Simulation summary

r2SCAN predicts that InSc2N3 in P-3m1 (+2% equibiaxial strain in (10-10)) (remark: doubtful) has a mean electron mass of 0.60 m_e.
PBE gives TaYO4 in Cmmm (remark: doubtful) a mean electron mass of 0.91 m_e.
LAK gives SnZrBa2O6 in P4/mmm (+1.2% equibiaxial strain in (110)) a mean electron mass of 0.40 m_e.
PBE+U gives SrCeO3 in P3m1 (remark: doubtful) a mean electron mass of 7.56 m_e.
PBEsol predicts that Sr2HfSnO6 in P4/mbm has a mean electron mass of 0.37 m_e.
MS2 gives ZrHf3O8 in P-4m2 (+2.4% (001) biaxial strain, out-of-plane dimension fixed) a mean electron mass of 0.92 m_e.
r2SCAN gives SnCdGe2O7 in C2 (-2.4% equibiaxial strain in (001)) a mean electron mass of 0.27 m_e.
PBEsol gives ZnCd2Te3 in I-4m2 (ε_[001] = -3%, uniaxial) a mean electron mass of 0.06 m_e.
PBEsol gives Co2CaO4 in Fd-3m a mean electron mass of 1.42 m_e.
r2SCAN gives GeSiO4 in C2 (ε_[001] = +3%, uniaxial) a mean electron mass of 0.60 m_e.
rev-vdW-DF2 predicts that SbAlO3 in P4mm has a mean electron mass of 0.33 m_e.
rSCAN gives rhombohedral GaF3 a mean electron mass of 0.50 m_e.
r2SCAN predicts that SnSiO4 in P2_1 (ε_[100] = +3.6%, uniaxial) has a mean electron mass of 0.54 m_e.
PBEsol gives Mg2SnSiP4 in C2 a mean electron mass of 0.36 m_e.
r2SCAN+D3(BJ) predicts that calcite LuBO3 in R-3c (+2% (0001) biaxial strain, out-of-plane dimension fixed) has a mean electron mass of 0.45 m_e.
RPBE gives SnZrPb2O6 in P4mm a mean electron mass of 0.40 m_e.
PBE gives γ-Ge3N4 a mean electron mass of 0.18 m_e.
r2SCAN+rVV10 gives W4Se5Te3 in P3m1 (ε_[1-100] = -0.5%, uniaxial) (remark: doubtful) a mean electron mass of 0.44 m_e.
LDA gives GeZrO3 in I4/m (under an applied pressure of 1.5 GPa) a mean electron mass of 0.42 m_e.
LDA gives FeMgCaH6 in F-43m a mean electron mass of 0.85 m_e.
PBEsol predicts that BiSbSe2Te in R3m has a mean electron mass of 0.11 m_e.
PBE gives ZrHf3S8 in I-42m a mean electron mass of 0.23 m_e.
PBEsol predicts that SnSi7C8 in P3m1 (+2.4% (0001) biaxial strain, out-of-plane dimension fixed) has a mean electron mass of 0.37 m_e.
PBE predicts that AuCsF2 in R-3m has a mean electron mass of 0.54 m_e.